With r2SCAN, we obtain for an In_Sn center in ζ′-Au5Sn (1 out of 4) (remark: doubtful) an energy of substitution of -0.48 eV. With PBEsol+D3(BJ), we obtain for a Ga_Cd center (site 2 of 2) in cadmium mercury zinc telluride CdHgZnTe3 (P3m1) (1 out of 8) (remark: doubtful: the moment doesn't fit the electron count, so bands are partly filled on this k-mesh) a computed ε(lowest unoccupied) − ε(highest occupied) of 0.000 eV. Calculations on a (001)-oriented surface of Ba7Sb4O (C2/m) (slab thickness = 9.7 Å) with HISS+SOC yield a CBM depth below vacuum of 1.40 eV. With PBEsol, we obtain for HfNb2Mo intermetallic (P4/mmm) a N(E) within ~0.4 eV of E_F of 1.163 states/eV per atom. Calculations on a (001)-oriented surface of CrNi2 intermetallic (I4/mmm) (slab thickness = 16.0 Å) with r2SCAN yield a surface energy σ of 2.50 J m-2. Calculations on Sr2AsCl (R-3m) with r²SCAN-L (remark: doubtful) yield an electron band mass of 0.33 mₑ. Calculations on a B_Ga center in InGaO3 II (1 out of 6) with GW (G0W0 from r²SCAN) yield a computed ε(lowest unoccupied) − ε(highest occupied) of 2.680 eV. Calculations on Ag8Ga intermetallic (I4/mmm) with r2SCAN yield a N(E) within ~0.2 eV of E_F of 0.259 states/eV per atom. Calculations on a Te_Ag center (5-fold site) in Ag6GeSO8 (I41/amd) (1 out of 12) with PBEsol yield a total magnetic moment per cell of 0.932 μ_B and a highest spin magnetic moment among all atomic sites of 0.154 μ_B. Calculations on the (100) surface of SrTiNiAs2 (I-4m2) (5.9 Å film) with r2SCAN (remark: doubtful) yield a spin polarization ratio near the Fermi energy of -27.64 %. Calculations on the sodium indium chloride Na3InCl6 (R-3) with r2SCAN yield a lattice parameter along the a axis of 6.977 Å and a c-axis length of 17.84 Å. With r2SCAN, we obtain for a (100)-oriented surface of AgSn5 intermetallic (Cmmm) (slab thickness = 10.0 Å) a surface energy σ of 0.22 J m-2. With LDA, we obtain for a neutral Co_Ni center in RhCo5Ni2 intermetallic (Pmmn) (32-atom supercell, elemental reference states) (remark: doubtful: it includes the strain energy of another functional's geometry) a defect formation energy of 0.05 eV. Calculations on a neutral V_In center (site 2 of 4) in CaSc2In9 intermetallic (P4/mmm) (simulation box of 24 atoms) with r²SCAN+D3(BJ)-ATM (remark: doubtful) yield a N(E) within ~0.4 eV of E_F of 0.458 states/eV per atom. Calculations on a (100)-oriented surface of CaCuAl intermetallic (Pnma) (slab thickness = 3.5 Å) with WC (remark: doubtful) yield a N(E) within ~0.2 eV of E_F of 0.655 states/eV per atom. With r²SCAN+rVV10, we obtain for the (100) surface of Ag5Al4 (I4/mmm) (8.7 Å film) a surface energy σ of 1.26 J m-2. With HSE06, we obtain for a neutral V_Cu center (6-fold site) in copper gallium phosphide Cu4GaP10 (R3m) (30-atom supercell, elemental reference states) (remark: doubtful: it includes the strain energy of another functional's geometry) a defect formation energy of 1.94 eV. Calculations on Nb2MoGa2 intermetallic (P4/mbm) with PBEsol yield a lowest optical-branch frequency at the BZ center (negative for an imaginary mode) of 69.75 1/cm. With PBEsol, we obtain for a (10-10)-oriented surface of Ti3Ni3Ge2Si (P-62m) (slab thickness = 10.7 Å) a N(E) within ~0.2 eV of E_F of 0.879 states/eV per atom. Calculations on Ga substituting for Pt (next to 8 Ni and 4 Pt) in Co2Pt5Ni5 (C2/m) (1 in 15) with HSEsol yield a highest spin magnetic moment among all atomic sites of 2.310 μ_B. With HSE06, we obtain for a (100)-oriented surface of Ga6PAs5 (C2) (slab thickness = 6.0 Å) a surface energy σ of 0.72 J m-2. Calculations on Pb substituting for Al in Ti5ZnAl2 (C2/m) (1 in 8) with PBEsol (remark: doubtful: it relaxed to a cell whose proportions differ from the given one's by over 8%) yield a N(E) within ~0.4 eV of E_F of 1.007 states/eV per atom. With r²SCAN+rVV10, we obtain for a (001)-oriented surface of rubidium antimonide RbSb (P212121) (slab thickness = 19.1 Å) a CBM depth below vacuum of 1.34 eV. With LDA, we obtain for a (0001)-oriented surface of Ag6Al intermetallic (R-3) (slab thickness = 11.6 Å) (remark: doubtful: it includes the strain energy of another functional's geometry) a surface energy σ of 1.33 J m-2.